- clean m-HfO2(001), surface Hf atom (bonded to 5 O, and to C of the adsorbate; 0.7 Å below the adsorbate-free surface's top heavy atom) beside intact adsorbed InMe3, adsorption density 0.95 nm⁻²: HSE06 ΔSCF on r2SCAN+rVV10 geometries (remark: its lab check passed, but had no case like this; the surface is metastable, as it has a lower form; less sure for a transition metal in a compound) Hf 4f7/2 BE shift from the substrate signal 0.02 eV
- α-cristobalite SiO2(101) surface with 4.9 single silanol groups per nm², Hf atom (in C6H17HfN2S; bonded to 2 N and S, and to 2 O of the surface) of the adsorbed product of the step O-Hf(NEtMe)3* + H2S → O-Hf(NEtMe)2(SH)* + HNEtMe (earlier: Hf(NEtMe)4 binds at O-H and loses NEtMe as HNEtMe), adsorption density 0.61 nm⁻²: PBEsol ΔSCF on r2SCAN+rVV10 geometries (remark: not checked against measurements; the product may have lower forms; less sure for a transition metal in a compound) Hf 4f7/2 core-level shift with respect to Hf bound to 4 N in gas-phase TEMAH 0.87 eV